Al3Co2Fe (P4/mmm) by r²SCAN -> cell volume per atom 11.8 Å3/atom
Au4RbCs4 (I4/m) by r²SCAN (remark: the magnetic order is undecided) -> net spin moment 0.07 μB per atom
PdFe15 (Pm-3m), (111) surface by r²SCAN -> surface energy σ 2.67 J m⁻²
Sc6Si (C2/m) by r²SCAN -> highest magnetic moment on any atom 0.38 μB, saturation magnetization 0.00 T, absolute value of the spin polarization at E_F 0.00 %, E(lowest non-FM order) − E(FM) -8 meV per magnetic atom